First-principles data

Calculations on an O atom (of a hydroxyl; neighbours Ga at 1.86 Å (which has 5 O), In at 2.26 Å (6 O); H at 0.982 Å; 0.98 Å from the defect) at interstitial H (charge +1; as a hydroxyl; nearest metals Ga at 2.3 Å, Ga at 2.5 Å, Ga at 2.7 Å, In at 2.9 Å and In at 3.1 Å) in amorphous In-Ga mixed oxide with a molar In-to-Ga ratio of 1:5 with LAK with a full core hole on r2SCAN geometries (remark: such values missed their lab check; a learned potential made the glass) yield an O K-edge XANES onset shift (same atom, with defect minus without) of 1.22 eV and a change in oxygen K-edge X-ray absorption centroid energy from that of the same atom without the defect of 1.02 eV.
Calculations on an O atom (of a hydroxyl; neighbours Ga at 1.98 Å (which has 5 O), In at 2.16 Å (6 O), In at 2.51 Å (7 O); H at 1.002 Å; 1.0 Å from the defect) at interstitial H (charge +1; as a hydroxyl; nearest metals Ga at 2.3 Å, Ga at 2.4 Å, In at 2.5 Å, Ga at 3.0 Å and In at 3.0 Å) in amorphous In-Ga oxide (In:Ga = 1:2) with r2SCAN with a full core hole (remark: such values missed their lab check; a learned potential made the glass) yield an O K-edge XANES onset shift (same atom, with defect minus without) of 1.76 eV and a change in oxygen K-edge X-ray absorption centroid energy from that of the same atom without the defect of 0.99 eV.